Computed values

monoclinic zirconium dioxide, Hf dopant on a Zr site paired with a N dopant on an O site, charge +2, spin 1/2, on the O site with 3 Zr at a mean 2.09 Å, about C1 symmetry, nucleus: O with 1 N at 1.38 Å and 3 Zr at 2.29 to 2.31 Å, 1.38 Å from the atom with the most spin by r²SCAN on HSE06 geometries (remark: in a test radical the isotropic part was over 25% off the all-electron value) -> isotropic ¹⁷O hyperfine coupling a -24.4 MHz, axial ¹⁷O hyperfine coupling b (A∥ = a + 2b) -22.7 MHz
alpha-aluminum oxide, Pt dopant on an Al site, charge -1, spin 1, about C3 symmetry, nucleus: O with 3 Al at 1.79 to 1.92 Å and 1 Pt at 2.09 Å, 2.09 Å from the atom with the most spin, mean of 3 alike by r²SCAN on HSE06 geometries (remark: in a test radical the isotropic part was over 25% off the all-electron value) -> isotropic ¹⁷O hyperfine coupling a -35.4 MHz, axial ¹⁷O hyperfine coupling b (A∥ = a + 2b) -8.97 MHz
monoclinic hafnia (space group P21/c, No. 14), Sc dopant on a Hf site paired with an Y dopant on a Hf site, charge -1, spin 1/2, about C1 symmetry, nucleus: O with 1 Sc at 2.15 Å and 2 Hf at 2.17 to 2.22 Å, with the most spin by DD-PBE0 on HSE06 geometries (remark: this charge is never the stable one) -> isotropic ¹⁷O hyperfine coupling a -41.6 MHz, axial ¹⁷O hyperfine coupling b (A∥ = a + 2b) -118 MHz, quadrupole coupling eQVzz/h of ¹⁷O -13.9 MHz, net spin on the atom (in its Voronoi cell) 0.791 electrons
ordered Hf0.5Zr0.5O2 (space group Pc, No. 7), W dopant on a Hf site paired with an interstitial H atom, polar orthorhombic phase, Hf and Zr in alternate (001) planes, charge -2, spin 1/2, about C1 symmetry, nucleus: O with 2 Zr at 2.03 to 2.15 Å and 1 Hf at 2.12 Å, 3.25 Å from the atom with the most spin by PBEsol on HSE06 geometries -> isotropic ¹⁷O hyperfine coupling a -6.55 MHz, axial ¹⁷O hyperfine coupling b (A∥ = a + 2b) -1.51 MHz, quadrupole coupling eQVzz/h of ¹⁷O 1.57 MHz, net spin on the atom (in its Voronoi cell) 0.016 electrons